r2SCAN+rVV10 predicts that the reaction Cl* + SiMe3* → SiMe3Cl (ligand's removal by a reducing agent's fragment; following SiMe3Cl → SiMe3* + Cl*; the grafted Si is bonded to one Al of the surface) on bare Al(111) (1.10 nm² cell) (remark: not checked against measurements) has an energy of reaction to the separated products of 0.49 eV, an energy change of reaction up to the adsorbed products of 0.17 eV and a desorption energy of the gaseous product of 0.32 eV.